According to DFT (r2SCAN), hcp copper (remark: without LO-TO splitting) has a top optical phonon of 254 cm⁻¹.

At the WC level, cubic Mg2AgCd in Fm-3m (4 GPa) (remark: without LO-TO splitting) shows a top optical phonon of 261 cm⁻¹.

At the DFT (PBEsol) level, a sheet of molybdenum disulphide (biaxial in-plane strain ε = -0.8%) (remark: without LO-TO splitting) shows a top optical phonon of 476 cm⁻¹.

According to DFT (PBEsol), a sheet of SnSSe (biaxial in-plane strain ε = +1.2%) (remark: without LO-TO splitting) has a top optical phonon of 318 cm⁻¹.

According to PET-MAD-S 1.6 (machine-learned potential), rhombohedral ordered AlAs0.5Sb0.5 in R3m (remark: without LO-TO splitting) has a top optical phonon of 351 cm⁻¹.

According to revPBE+D3(BJ), PbFCl-type calcium hydride bromide (+1% (001) biaxial strain) (remark: doubtful: it relaxed to a cell whose proportions differ from the given one's by over 8%; without LO-TO splitting) has a top optical phonon of 1004 cm⁻¹.

According to MACE-MPA-0 (machine-learned potential), hexagonal MoRu in P-6m2 (remark: without LO-TO splitting) has a top optical phonon of 119 cm⁻¹.

According to SevenNet-l3i5+D3(BJ) (machine-learned potential), rhombohedral LaLuAl2O6 in R32 (remark: without LO-TO splitting) has a top optical phonon of 745 cm⁻¹.